## HfZrTi₂As₂ in I4mm, at 5 GPa
rMS-RPBEl results
density of states within about 0.2 eV of the Fermi level: 0.473 states/eV per atom

## BaMgPd₂Zn₂ in P3̄m1
r2SCAN-L results
density of states within about 0.2 eV of the Fermi level: 0.431 states/eV per atom

## NiAg in R-3m
TM results
density of states within about 0.2 eV of the Fermi level: 0.844 states/eV per atom
mean Fermi velocity: 3.456 10⁵ m/s
spin polarisation near the Fermi level: -59.73 %
largest spin moment on one atom: 0.611 μB

## TiNbMoCo in F4̄3m
hybrid DFT (HSE06) results
density of states within about 0.2 eV of the Fermi level: 0.419 states/eV per atom
spin polarisation near the Fermi level: 1.24 %
shear modulus (Hill average): 89.18 GPa
Young's modulus (Hill average): 229.4 GPa
elastic constant C11: 315.0 GPa
elastic constant C12: 110.3 GPa

## BaPdPbSi₂ in I4mm
DFT (r2SCAN) results
density of states within about 0.2 eV of the Fermi level: 0.366 states/eV per atom

## Ag₉Pt in P4/mmm
DFT (r2SCAN) results
density of states within about 0.2 eV of the Fermi level: 0.274 states/eV per atom

## NbNi₂ in P6/mmm, at 12 GPa
DFT-PBEsol results
density of states within about 0.2 eV of the Fermi level: 1.316 states/eV per atom
mean Fermi velocity: 3.257 10⁵ m/s

## B19 WIr in Pmma
HISS results
density of states within about 0.2 eV of the Fermi level: 0.480 states/eV per atom
mean Fermi velocity: 6.403 10⁵ m/s

## Ag₂Zn₃ in R3̄m
DFT-PBEsol results
density of states within about 0.2 eV of the Fermi level: 0.220 states/eV per atom

## AlB3P2Sb2 in Cmm2, at 12 GPa
DFT (LDA) results
density of states within about 0.2 eV of the Fermi level: 0.056 states/eV per atom

## HfPdGeSi in Pmn2₁, on the lattice of TiPdGeSi
vdW-DF-cx results
density of states within about 0.2 eV of the Fermi level: 0.368 states/eV per atom

## Mo2BSn in P63/mmc
DFT-PBEsol results
density of states within about 0.2 eV of the Fermi level: 0.662 states/eV per atom
shear modulus (Hill average): 91.06 GPa
Young's modulus (Hill average): 235.0 GPa
elastic constant C11: 278.9 GPa
elastic constant C12: 124.4 GPa
elastic constant C13: 142.7 GPa

## VAu in P4/nmm, on the lattice of TiAu
hybrid DFT (HSE06) results
density of states within about 0.2 eV of the Fermi level: 0.536 states/eV per atom
spin polarisation near the Fermi level: -14.90 %
largest spin moment on one atom: 1.629 μB

## Ta₂CuRuNi₂Ga₂ in C222, on the lattice of V2CuRuNi2Ga2
DFT-PBEsol results
density of states within about 0.2 eV of the Fermi level: 0.477 states/eV per atom

## Ti3VCN in Imm2
hybrid DFT (HSE06) results
density of states within about 0.2 eV of the Fermi level: 0.296 states/eV per atom

## Ca₄Ga₂Al in R3̄m
hybrid DFT (HSE06) results
density of states within about 0.2 eV of the Fermi level: 0.353 states/eV per atom